First-principles data

Formula, Symmetry, Case, Method, Remark, Result
theta-aluminum(III) oxide, -, Si_Al–V_O complex, DFT-HSE06, -, spin magnetic moment in the +1 charge state 0 μB; spin magnetic moment in the 0 charge state 1 μB; spin magnetic moment in the -1 charge state 0 μB
PtMgSc2, P4/mmm, -, DFT-r2SCAN, -, principal component of the electric field gradient at the platinum site -13.3 ×10²¹ V/m²; EFG asymmetry parameter η at the Pt site 0.00
barium zinc niobium oxide, P-3m1, Nb_Zn, r2SCAN with HSE06 band edges, further charges may be stable, no-phonon line energy for hole trapping by the defect in charge state +2 3.82 eV; relaxation energy for hole capture in charge state +2 0.81 eV; average phonon energy for hole capture in charge state +2 82 meV; lower bound on the electron–phonon coupling strength (Huang–Rhys S) for hole capture at defect charge +2 9.9; classical NMP hole-capture barrier (initial charge state +2) 2.80 eV; PL band maximum ħω_max for radiative capture of a VBM hole in charge state +2 3.01 eV
Mn2CuO6, P-31m, -, DFT-r2SCAN, -, magnetic Curie temperature 277 K; TMF 339 K; ΘCW 339 K; magnon bandwidth 166 meV; Dsw 440 meV Å²; exchange stiffness 6.3 pJ/m
YSb (100) [Fm-3m] deposited on SiO2 (001) [I-42d], -, -, r2SCAN+rVV10, -, potential step due to the interface dipole -0.98 eV
AuSn4As3, R3m, -, r2SCAN+rVV10, -, principal component of the electric field gradient at the gold site -24.3 ×10²¹ V/m²; EFG asymmetry parameter η at the Au site 0.00; Au quadrupolar coupling constant CQ (absolute value) 322 MHz; frequency of the uppermost Au NQR line 161 MHz
PtMoSi, Pnma, -, DFT-r2SCAN, -, principal component of the electric field gradient at the platinum site -3.71 ×10²¹ V/m²; EFG asymmetry parameter η at the Pt site 0.78
BiScS3, P21/m, -, r2SCAN+SOC, "The undoped crystal's own electrons and holes change the coefficient by 10 μV/K or more up to 10¹⁸ per cm³ at 900 K, and the second set's often at heavier doping and lower temperature too. Those values hang on the gap, and on giving electrons and holes the same relaxation time. r2SCAN usually makes a gap too narrow. HSE06 gives these bands a gap of 1.39 eV", "thermopower S (undoped, T = 900 K) 9 μV/K"
IrV2Te6, C2/m, 193Ir Mössbauer spectrum, DFT-r2SCAN, -, ΔEQ(Ir) 1.69 mm/s; principal component of the electric field gradient at the iridium site 10.9 ×10²¹ V/m²; EFG asymmetry parameter η at the Ir site 0.22
RuVP, P-62m, -, r2SCAN+SOC, -, magneto-crystalline anisotropy energy density K_MCA 0.29 MJ/m³; magnetocrystalline anisotropy energy 0.072 meV per magnetic atom
Au2RhTa, I-4m2, -, DFT-r2SCAN, -, principal component of the electric field gradient at the tantalum site 4.16 ×10²¹ V/m²; Ta quadrupolar coupling constant CQ (absolute value) 319 MHz; frequency of the uppermost Ta NQR line 68.4 MHz
Y3Sc3IrGe2, Amm2, -, DFT-r2SCAN, -, principal component of the electric field gradient at the iridium site 7.15 ×10²¹ V/m²; EFG asymmetry parameter η at the Ir site 0.35; Ir quadrupolar coupling constant CQ (absolute value) 141 MHz; frequency of the uppermost Ir NQR line 72.0 MHz; EFG asymmetry parameter η at the Ge site 0.19